Simulation summary

We ran r²SCAN+rVV10 on lone sodium atom on a free-standing one-layer 1T-HfS2 membrane with one missing S atom in the top face (TS for passing through the sheet) (remark: the spin state depends on the k-mesh) and found that its Hirshfeld moment of Na is 0.01 μB and its net spin moment is 1 μB.